First-principles data

Crystal & Symmetry & Case & Method & Remark & Result & measured \\
\hline
GaSBr & - & 2D sheet, biaxial in-plane strain ε = +1% & PBEsol+SOC & - & ionization potential 6.43 eV & - \\
tetragonal CsRbSr$_2$I$_6$ & P4/mmm, tetragonal & pressurized to 2 GPa & GGA-PBEsol & doubtful & hole mass (harmonic mean over directions) 1.052 m_e & - \\
IrRh2Al3 & C2/m & - & GGA-PBEsol & - & shortest distance from Rh to its first shell of neighbours 2.565 Å; longest distance from Rh to its first shell of neighbours 2.585 Å & - \\
westerveldite (FeAs) & - & - & GGA-PBE & - & largest spin moment on one atom 0.936 μB & ordered moment = 0.5 μB (MnP type, for Fe, double-helical magnetic order) \\